At the r2SCAN + one-dimensional multiphonon theory with HSE06 coupling level, vanadium incorporated on the Si sublattice complexed with Ga incorporated on the Si sublattice in 4H-SiC (on the hexagonal site of Si and the quasi-cubic site of Si, net spin 1 μB at charge -1 and 2 μB at charge -2) (remark: the pair isn't bound at some charges; such values missed their lab check badly, and real capture can be far faster) shows an electron capture cross-section σn at room temperature via direct multiphonon emission, defect charge q = -1 before capture of 3.1e-18 cm².